Calculated properties

At the r2SCAN+rVV10 level, the band of the bend of OH bonded to three Al (the higher in wavenumber of 2 such; one mode per cell) at the reacting site after the step O-SiMe3* + AlMe3 → O-AlMe2* + SiMe4 (earlier: SiMe3(NMe2) binds at O-H and loses NMe2 as HNMe2) on α-Al2O3(0001) (hydroxylated, bridging OH: 15.3 nm⁻²) (A_cell = 1.4 nm²) (remark: not checked against measurements; the product may have lower forms) shows a surface-normal component of the infrared intensity per cell of 30 km/mol.
At the r2SCAN level, a Zn atom (neighbours O at 1.94, 1.94, 1.99 and 2.12 Å; nearest metal Ga at 3.03 Å) in amorphous 3:2:1 indium-gallium-zinc oxide (defect-free, melt-quenched sample 3) (remark: not checked against measurements; a learned potential made the glass) shows a Zn 1s XPS binding energy shift (initial-state approximation) referenced to the mean of all Zn sites in the defect-free film of 0.18 eV.
At the rev-vdW-DF2 level, CH3O adsorbed on Rh(211) precovered with 1.7 hfac per nm² (1.78 nm² cell, hfac: hexafluoroacetylacetonate) (remark: the layer has a lower arrangement that the search missed; the search may have missed a lower arrangement of the layer) shows a sum of net atomic Bader charges over the adsorbate of -0.35 e, a ΔΦ (after minus before adsorption) of -0.15 eV and a highest harmonic wavenumber of the adsorbate of 3004 1/cm.
According to HSE06+rVV10 on r2SCAN+rVV10 geometries, one Sc atom on free-standing monolayer 1T-PtS2 with two S vacancies, one in each face and as close as they can be (remark: the same calculation in r2SCAN+rVV10 missed its lab check; the empty opening is metastable) has a transition-state energy for penetration relative to the free atom of -6.38 eV and a transition-state energy of through-layer migration, adatom on the pristine layer as reference of -1.96 eV.
According to DD-PBE0 on HSE06 geometries, the Ga_Al–Ti_Al complex in w-AlN (charge 0, spin 1/2, about C1 symmetry, nucleus: Al with 4 N at 1.86 to 1.90 Å, 3.17 Å from the atom with the most spin) (remark: the isotropic part lacks core polarization) has a ²⁷Al Fermi contact coupling A_iso of 15.1 MHz and a ²⁷Al anisotropic hyperfine constant b (A∥ = a + 2b) of 1.19 MHz.
According to r2SCAN, the recoil ejection of GeF from the surface of F-modified Ge(100) (12.5 F atoms/nm² added to the clean p(2×2) buckled-dimer surface) (GeF kicked collectively along the outward normal, 2 Ge–Ge + 2 Ge–F bonds to the surface, Ge depth 1.73 Å below the top atom, cell area 1.28 nm², 0 K) has a mean germanium-germanium bond length to the surface before the kick of 2.41 Å, a mean Ge-F bond length between it and the substrate before the kick of 2.00 Å, a length of the group's internal Ge-F bond before the kick of 1.73 Å, an initial net Bader charge of the group of 0.68 e and a mean Bader charge on the bonded F neighbors before the kick of -0.77 e.
At the HSE06 on r2SCAN geometries level, an In atom (bonded to 6 O at 2.15 to 2.28 Å) in amorphous oxide of In and Zn in the atomic ratio 5:1 (defect-free, melt-quenched sample 4) (remark: such values missed their lab check, which had only other elements; a learned potential made the glass) shows a nuclear quadrupole interaction constant C_Q(¹¹⁵In) of -75 MHz.
According to transition-state theory with Eckart tunneling on ωB97M-V//ωB97X-D3(BJ), the gas-phase abstraction Ru(Me-amd)2(CO)2 + OH → Ru(CH3NC(CH2)NCH3)(Me-amd)(CO)2 + H2O (Me-amd: N,N'-dimethylacetamidinate) (remark: not checked against measurements) has a high-pressure-limit log₁₀(reaction efficiency per collision) at 100 °C of -4.4, a high-pressure-limit log₁₀(reaction efficiency per collision) at 200 °C of -4.4, a high-pressure-limit log₁₀(reaction efficiency per collision) at 300 °C of -4.3 and a high-pressure-limit log₁₀(reaction efficiency per collision) at 400 °C of -4.2.
According to ωB97X-D3(BJ), the transition state of the gas-phase protolysis NbCl2F3 + HCl → NbCl3F2 + HF (singlet path) has a magnitude of the imaginary wavenumber of 641 1/cm and an overall charge on the first reactant's atoms by Hirshfeld (stockholder) partitioning of 0.00 e.
According to HSE06 on r2SCAN geometries, an O atom (bonded to 1 In and 2 Ga at 1.77 to 2.10 Å) in amorphous oxide of In and Ga in the atomic ratio 1:2 (defect-free, melt-quenched sample 5) (remark: such values missed their lab check; a learned potential made the glass) has a ¹⁷O quadrupolar coupling constant C_Q of 4.47 MHz.
According to vdW-DF2, Ti(OiPr)4 adsorbed on bare Al(111) (non-dissociative adsorption, θ = 0.69 nm⁻²) has a shortest O_ads–Al_surf bond distance of 1.86 Å.
At the LC-ωPBE-D3(BJ)/SMD//B3LYP-D4 level, Ge–Ge scission by F⁻ in aqueous media (germanium modeled as the Ge(GeH3)(OH)2–GeH3 cluster) (2 additional explicit water molecules, 1 M etchant, associative mechanism) (remark: this method missed its lab check) shows a product-complex free energy at 25 °C, referenced to the free reactants of 12.6 kJ/mol.
According to rev-vdW-DF2, a 4-layer stack of GaS in AbbA CaaC BccB CbbC stacking (sites lettered from the bottom, anions in capitals) (remark: not checked against measurements) has an interplanar spacing across the van der Waals gap between layers 1 and 2 from the bottom of 3.128 Å, an interplanar spacing across the van der Waals gap between layers 2 and 3 from the bottom of 3.123 Å and an interplanar spacing across the van der Waals gap between layers 3 and 4 from the bottom of 3.163 Å.
At the harmonic transition-state theory on r2SCAN+rVV10//rev-vdW-DF2 level, the reaction Al(CH3)3* → Al(CH3)2* + CH3* on Ru(10-15) precovered with 2.4 Me-amd per nm² (1.69 nm² cell, Me-amd: N,N'-dimethylacetamidinate) (remark: the same calculation in rev-vdW-DF2 missed its lab check on clean surfaces' barriers; an adsorbed state may be short-lived; it may split as it lands; the barrier may be far too high, as the path may not begin at the reactant's lowest pose; may be too fast, as any rise to the separated fragments isn't counted) shows a log10(k_f/s⁻¹) at 200 °C of 7.5, a log10(k_f/s⁻¹) at 300 °C of 8.4 and a log10(k_f/s⁻¹) at 400 °C of 9.1.
According to HSE06, near-interface V_Ga, fully strained (pseudomorphic) Al0.25Ga0.75N on GaN(0001) (1.6 Å into Al0.25Ga0.75N from interface 1, Ga-face (0001) GaN against Al0.25Ga0.75N, site bonded to 4 N) (remark: one site in one model; the defect moves or rebonds away from this site; this method missed its lab check) has an isotropic part of the 14N hyperfine tensor at the atom with the largest spin, charge state +2 of 54.7 MHz.
According to r2SCAN, rock salt Zn0.67Mg0.33O with In on 8.33% of the cation sites and compensating vacancies on 4.17% of the cation sites (stress-free, one quasi-random Zn26Mg16In4O48 cell) (remark: not checked against measurements) has a unit-cell dimension a of 4.280 Å.
According to r2SCAN, Ca solute in Ti (P6_3/mmc) (remark: this method missed its lab check on differences between solutes; this route is in doubt) has an equilibrium activation enthalpy of vacancy-assisted diffusion, with its most stable site as the zero of energy of 2.52 eV.
According to B3LYP-D4/C-PCM, the aqueous cleavage of the Si-O bond of Si(OSi(OH)3)2(OH)-OSi(OH)3 (a cluster model of SiO2) by water (helped by H3PO4) (3 additional explicit water molecules, 1 M etchant, associative mechanism) (remark: this method missed its lab check) has a Gibbs free energy increase at 25 °C between the two points that define the ωB97M-V barrier of 61.4 kJ/mol.
At the RPBE//r2SCAN+rVV10 level, the reaction O-H* + O-AlBr2* → (O)2AlBr* + HBr (later ligand exchange; following O-H* + AlBr3 → O-AlBr2* + HBr; the grafted Al is bonded to one O and one OH of the surface) on amorphous SiO2 with 4.1×10¹⁴ OH/cm² (lateral cell area of 1.45 nm²) (remark: not checked against measurements; one patch of a glass that a learned potential made) shows a ΔE_r at the best site identified, products at infinite separation of 1.25 eV.
According to LAK on r2SCAN geometries, an O atom (bonded to 4 In; 3.99 Å from the defect) at interstitial H (charge -1; as H on metal; nearest metals Ga at 1.6 Å, In at 2.1 Å, In at 2.6 Å, In at 3.2 Å and In at 3.5 Å) in amorphous oxide of In and Ga in the atomic ratio 2:1 (remark: such values missed their lab check; a learned potential made the glass; usually not the lowest form at this charge) has a ¹⁷O quadrupolar coupling constant C_Q of 4.17 MHz.
According to optB86b-vdW on r2SCAN geometries, vacancy-mediated Cu diffusion in TaN (P-62m) (occupying the Ta lattice site, associated with a missing Ta atom) (remark: not checked against measurements; may not be converged with the cell's size) has a solute–vacancy binding enthalpy at 0 K (positive when the pair is bound) of -0.29 eV.
According to r2SCAN ΔSCF on r2SCAN+rVV10 geometries, a C atom (in C6H18N3Sn; bonded to 3 H and N; C-N 1.45 Å) of the adsorbed product of the step Sn(NMe2)4 → Sn(NMe2)3* + NMe2* on pristine monoclinic HfO2(-111) (surface concentration Γ = 0.76 nm⁻²) (remark: not checked against measurements; the product may have lower forms) has a C 1s core-level shift relative to C bonded to 3 H and N in gas-phase Sn(NMe2)4 of -0.29 eV, an initial-state contribution to the C 1s core-level shift relative to C bonded to 3 H and N in gas-phase Sn(NMe2)4 of 0.68 eV and a final-state contribution to the C 1s core-level shift vs. C bonded to 3 H and N in gas-phase Sn(NMe2)4 of -0.97 eV.
At the HSE06-D3(BJ)//r2SCAN+rVV10 level, the reaction Si-H* + SiH(NMe2)3 → Si-SiH(NMe2)2* + HNMe2 (ligand exchange on a hydrogen-ended surface) on (111)-oriented silicon with H termination (1 H per surface Si) (lateral cell size 1.15 nm²) (remark: its k-points omit Γ, so the gap may be too wide) shows a calculated E_LUMO − E_HOMO of the thin slab before the step (surface states counted) of 1.85 eV, a slab HOMO energy vs. vacuum before reaction of -5.28 eV, a vacuum-referenced LUMO level of the slab prior to the reaction of -3.43 eV, a calculated post-reaction bandgap of the thin slab with surface states included and any volatile product desorbed of 1.85 eV, an energy of the slab's highest occupied state with respect to vacuum after reaction and desorption of any gaseous byproduct of -4.77 eV and a slab LUMO energy relative to vacuum after the reaction step (any gaseous product removed) of -2.92 eV.
According to r2SCAN on r2SCAN+rVV10 geometries, a Cl atom (bonded to 3 Co of the surface; one of 2 alike) of reacted GaCl3 (split into ClGa (on Co) and 2 × Cl (on Co)) on bare Co(0001) surface (surface concentration Γ = 1.19 nm⁻²) (remark: other products may be lower) has a ground-state QTAIM charge of Cl of -0.54 e, a Bader atomic charge q(Cl) in the core-hole final state, hole charge counted of -0.04 e and a core-hole-induced increase in the adsorbate's Bader electron count (overestimates CT) of 0.56.
At the harmonic transition-state theory on RPBE//rev-vdW-DF2 level, the elementary step Al(CH3CH(CH2)CH3)F* → CH3CH(CH2)CH3* + AlF* over RuAl(110) (Al/Ru-terminated) shows a log10(k_f/s⁻¹) at 200 °C of 12.6, a log10(k_f/s⁻¹) at 300 °C of 12.7, a log10(k_f/s⁻¹) at 400 °C of 12.7 and a log10 of the reverse rate coefficient in s⁻¹ per surface site at 300 °C, for unit coverages of the reacting species of 9.9.
At the r2SCAN+rVV10 level, an O atom (in C4H11O3Si; bonded to C and Si) of the adsorbed product of the step O-Si(OEt)3* + H2O → O-Si(OH)(OEt)2* + EtOH (earlier: Si(OEt)4 binds at O-H and loses OEt as EtOH) on a-InGaZnO4 functionalized with OH at 6.9 groups/nm² (surface concentration Γ = 0.86 nm⁻²) (remark: one small patch, and a learned potential made the glass; the surface is metastable, as it has a lower form; the product may have lower forms) shows a d(O–C) of 1.43 Å, a d(O–Si) of 1.63 Å and a height h above the top non-H atom of the adsorbate-free slab of 1.7 Å.
At the ωB97M-V/SMD//B3LYP-D4 level, the second transition state in the aqueous cleavage of the Ti-O bond of TiF3-OSi(OH)3 (a cluster model of a silicate of Ti) by F⁻ (3 further explicit waters, etchant at 1 mol/L, a path on which the metal first binds the new group; at this point: Ti-O breaks) (remark: the vibrations don't confirm a saddle) shows an IAO atomic charge at the Ti centre of 1.63 e and a charge of the departing O atom in the intrinsic atomic orbital basis of -0.94 e.
According to RPBE//r2SCAN+rVV10, the reaction Pd* + 2 Cl* + H(Me2amd)(g) → Pd vacancy + PdCl(Me2amd)(g) + HCl(g) (Me2amd = N,N'-dimethylacetamidinate) at a top Pd atom (originally bonded to 4 Cl) on α-PdCl2(110) (1.55 nm² cell) (remark: r2SCAN+rVV10 missed its lab check on which materials etch) has an overall reaction energy, normalized per atom removed of 1.93 eV.
According to binary-encounter-Bethe (BEB) theory on G0W0 levels//ωB97X-D3(BJ), gaseous InBr3(SMe2) (name: tribromo(dimethyl sulfide)indium) (remark: not checked against measurements) has a total electron impact ionisation cross-section at 12 eV of 1.73 Å², a total electron impact ionisation cross-section at 15 eV of 5.76 Å², a total electron impact ionisation cross-section at 20 eV of 12.1 Å², a total electron impact ionisation cross-section at 30 eV of 20.1 Å², a total electron impact ionisation cross-section at 50 eV of 26.0 Å² and a total electron impact ionisation cross-section at 70 eV of 26.6 Å².
According to ωB97M-V//ωB97X-D3(BJ), the gas-phase dissociation W(vtms)(CO)4⁻ (rearranged) → W(CO)4⁻ + SiMe3(vinyl) (vtms: vinyltrimethylsilane) (remark: not checked against measurements) has a 0 K dissociation energy of 1.76 eV.
According to harmonic transition-state theory on r2SCAN+rVV10//rev-vdW-DF2, the reaction Al(N(CH3)2)(Cp)* → Al(N(CH3)2)* + (Cp)* on Al-terminated D023-ZrAl3(110) (remark: the same calculation in rev-vdW-DF2 missed its lab check on barriers) has a log10(k_f/s⁻¹) at 200 °C of 6.5, a log10(k_f/s⁻¹) at 300 °C of 7.6, a log10(k_f/s⁻¹) at 400 °C of 8.4 and a log10 of the reverse rate coefficient in s⁻¹ per surface site at 300 °C, for unit coverages of the reacting species of 11.1.
At the HSE06 level, In vacancy decorated with 2 H atoms near the amorphous HfO2/amorphous In2O3 interface (within non-crystalline In2O3, 0.8 Å from interface no. 1) (remark: one site in one model) shows a total spin magnetic moment (q = +3) of 0.00 μB.